DFT results

1. ZrAu3 (Pmmn), (010) surface, ending in half a plane of Au over ZrAu: r2SCAN meta-GGA azimuthally averaged tensile surface stress 0.8 N/m
2. Li₂SnS₃ (C2/c), (1 0 1) facet, terminated by Li₂SnS₃ over Li₂SnS₃: r2SCAN meta-GGA azimuthally averaged tensile surface stress 0.8 N/m
3. Sr3MgRh3 (Cmcm), (001) surface, ending in half a plane of SrRh over Sr: r2SCAN meta-GGA azimuthally averaged tensile surface stress -0.4 N/m
4. A15 Nb₃Te, (1 1 1) facet, terminated by half a plane of Te over 3 Nb: r2SCAN meta-GGA azimuthally averaged tensile surface stress 1.8 N/m
5. Ta₆Zn₇ (R-3m), (01-12) facet, terminated by TaZn₂ over Ta: r2SCAN meta-GGA azimuthally averaged tensile surface stress 1.9 N/m
6. ZrGe₂ (Cmcm), (0 2 1) facet, terminated by Ge over Ge and Zr: r2SCAN meta-GGA azimuthally averaged tensile surface stress 2.4 N/m
7. K3HoV2O8 (P-3m1), (0001) surface, ending in half a plane of K over O: r2SCAN meta-GGA (remark: 4f levels left out) azimuthally averaged tensile surface stress 0.1 N/m
8. BaSrZn₂Sn₂ (P-3m1), (10-10) facet, terminated by Zn (out of ZnSn) over Sn (out of ZnSn) and BaSr: r2SCAN meta-GGA azimuthally averaged tensile surface stress 0.1 N/m
9. Y₈CuAl₃ (P6₃mc), (10-10) facet, terminated by half a plane of Y over Y: r2SCAN meta-GGA azimuthally averaged tensile surface stress 0.9 N/m
10. GdSnO (P4/nmm), (101) surface, ending in Sn over O: r2SCAN meta-GGA azimuthally averaged tensile surface stress 0.5 N/m
11. La₂Y₂Sn₂O (I4/mmm), (0 0 1) facet, terminated by La over Sn: r2SCAN meta-GGA azimuthally averaged tensile surface stress 0.6 N/m
12. Zr₆O₂N (Pnnm), (0 1 1) facet, terminated by Zr₂O over Zr₂N: r2SCAN meta-GGA azimuthally averaged tensile surface stress 1.3 N/m
13. Ca₅Al₂Bi₆ (Pbam), (0 1 0) facet, terminated by half a plane of CaBi₂ over Ca: r²SCAN+rVV10 azimuthally averaged tensile surface stress 0.7 N/m
14. Y₅Ir₂ (C2/c), (0 0 1) facet, terminated by YIr over Y: r2SCAN meta-GGA azimuthally averaged tensile surface stress 0.7 N/m
15. InIrO₄ (P2₁/c), (1 1 -1) facet, terminated by O over O and O: r2SCAN meta-GGA azimuthally averaged tensile surface stress 1.8 N/m
16. La₅N₄F (Immm), (0 0 1) facet, terminated by half a plane of LaF over N: r2SCAN meta-GGA azimuthally averaged tensile surface stress 0.7 N/m
17. TiW₄B₆ (Cmmm), (0 1 0) facet, terminated by B over W, W, B and B: r2SCAN meta-GGA azimuthally averaged tensile surface stress 4.6 N/m
18. V6GeSb (Pm-3), (111) surface, ending in half a plane of Ge over 3 V: r2SCAN meta-GGA azimuthally averaged tensile surface stress 0.7 N/m
19. FeTe2 (Pa-3), (111) surface, ending in 3 Te over Te: r2SCAN meta-GGA azimuthally averaged tensile surface stress 1.0 N/m
20. La₄N₂S₃ (Pnnm), (1 0 1) facet, terminated by S (out of LaS) over La (out of LaS) and La: r2SCAN meta-GGA azimuthally averaged tensile surface stress 0.0 N/m
21. LiErSe2 (R-3m), (10-14) surface, ending in LiErSe2 over LiErSe2: r2SCAN meta-GGA (remark: 4f levels left out) azimuthally averaged tensile surface stress 0.7 N/m
22. MgZnS₂ (P-4m2), (0 0 1) facet, terminated by half a plane of Zn over S: r2SCAN meta-GGA azimuthally averaged tensile surface stress -0.6 N/m
23. SrMgPd (Pnma), (100) surface, ending in Sr over Mg: r2SCAN meta-GGA azimuthally averaged tensile surface stress 1.2 N/m
24. Sc₂NiGeSi (C2/m), (0 0 1) facet, terminated by Sc over Ge: r2SCAN meta-GGA azimuthally averaged tensile surface stress 2.2 N/m
25. La₂Pd₄InGa (P-3m1), (10-12) facet, terminated by Pd over LaPd: r2SCAN meta-GGA azimuthally averaged tensile surface stress 0.7 N/m
26. C14 TiCr₂, (10-10) facet, terminated by Ti₂Cr over 2 Cr: r2SCAN meta-GGA azimuthally averaged tensile surface stress 2.7 N/m
27. ZrIr₃B₄ (P6₃/m), (0001) facet, terminated by half a plane of B over ZrIr₃B₃: r2SCAN meta-GGA azimuthally averaged tensile surface stress 3.5 N/m
28. Sc₃Ag₄ (I4/mmm), (1 0 1) facet, terminated by half a plane of Sc over Ag and Sc: r2SCAN meta-GGA azimuthally averaged tensile surface stress 1.2 N/m
29. CaNiSi₂ (Cmcm), (1 0 0) facet, terminated by CaNiSi₂ over CaNiSi₂: r2SCAN meta-GGA azimuthally averaged tensile surface stress 0.7 N/m
30. PrPdZn (P-62m), (10-10) facet, terminated by Pr over Pd: r2SCAN meta-GGA azimuthally averaged tensile surface stress 0.7 N/m
31. La₂Pd₂Bi (P4/mbm), (2 0 1) facet, terminated by Pd over La: r²SCAN+rVV10 azimuthally averaged tensile surface stress 1.1 N/m
32. eta-AuSn₄ (Ccce), (0 0 1) facet, terminated by 2 Sn over Au: r2SCAN meta-GGA azimuthally averaged tensile surface stress 0.1 N/m